Q: What does DFT-r2SCAN give for TaMoN2 (#187)?
A: The volume is 10.4 Å³ per atom.

Task: estimate the DFT-PBEsol result for Zr2CuP2 (#194).
Answer: magnetic moment 0.00 μB per atom

Task: estimate the DFT-r2SCAN result for V2CuSi2 (#71).
Answer: largest atomic moment 0.91 μB, magnetisation 0.00 T, size of the spin polarisation at Fermi level 0.0 % and lead of parallel spins over the best other order -28 meV per magnetic atom

Q: What does DFT-r2SCAN give for Mn3GeH (#221)?
A: The formation energy is -0.14 eV per atom.

Task: estimate the DFT-HSE06 result for SbOCl (#14).
Answer: theoretical least direct gap 4.25 eV

Q: What does Boltzmann equation in PET-MAD, on a structure that the potential relaxed and DFT didn't give for BaSr2Br5Cl (#6) (temperature: 300)?
A: The mean lattice thermal conductivity at 300 K by the Boltzmann equation in a learned potential is 0.57 W/(m K), the lattice thermal conductivity in its best direction at 300 K by the Boltzmann equation in a learned potential is 0.62 W/(m K), the lattice thermal conductivity in its worst direction at 300 K by the Boltzmann equation in a learned potential is 0.53 W/(m K), the ratio of the best direction's lattice thermal conductivity to the worst's at 300 K by the Boltzmann equation in a learned potential is 1.17, the mean lattice thermal conductivity with one isotope of each element at 300 K by the Boltzmann equation in a learned potential is 0.58 W/(m K) and the mean width of the phonons, as a share of their frequency, at 300 K by the Boltzmann equation in a learned potential is 6.3 %.

Task: estimate the DFT-r2SCAN result for ThPt2Si2 (P4/nmm).
Answer: spin polarisation of the current, negative for the minority spin 0.0 %, lowest plasma frequency of any direction 2.27 eV, highest plasma frequency of any direction 4.71 eV, resistivity times mean free path 19.0 10⁻¹⁶ Ω m², resistivity times mean free path, along the best axis 14.1 10⁻¹⁶ Ω m² and resistivity times mean free path, along the worst axis 62.5 10⁻¹⁶ Ω m²

Q: What does PBEsol with the coupling to phonons give for Li4GeSi (#160)?
A: The Sommerfeld coefficient γ is 3.11 mJ/(mol K²).

Task: estimate the r2SCAN, of the electrons alone, at long wavelengths result for AcOBr (#129).
Answer: birefringence 0.032 and refractive index 2.029

Task: estimate the DFT-r2SCAN result for Cu2TlIn6Bi (P4mm).
Answer: magnetic moment 0.00 μB per atom

Q: What does DFT-r2SCAN give for PbOsO3 (#2)?
A: The largest atomic moment is 0.50 μB, the magnetisation is 0.00 T and the lead of parallel spins over the best other order is -7 meV per magnetic atom.

Q: What does PBEsol, harmonic give for NaLuHg2O4 (#51)?
A: The lowest optical phonon at Γ (negative if imaginary) by PBEsol is -3 cm⁻¹, the highest phonon at Γ without the LO shift by PBEsol is 743 cm⁻¹, the lowest phonon among the waves that double the cell (negative if imaginary) by PBEsol is 4 cm⁻¹ and the top of the phonon spectrum by PBEsol is 743 cm⁻¹.

Task: estimate the DFT-r2SCAN result for ThIrSi (#194).
Answer: volume 20.8 Å³ per atom

Task: estimate the phonons alone in PBEsol, at 300 K result for BaCoRuSb2 (#119).
Answer: mean free path of electrons at 300 K 4.8 nm

Task: estimate the DFT-r2SCAN result for LiSrN (P42/mmc).
Answer: static dielectric constant 12.5

Q: What does DFT-r2SCAN give for Cs2KInCl6 (#12)?
A: The magnetic moment is 0.00 μB per atom.